Simulation summary

- Ta3W4Cr (P4/mmm), (110) surface, 4.5 Å film: HSE06 hybrid DFT electronic DOS in a window of about ±0.2 eV centered on the Fermi energy 0.945 states/eV per atom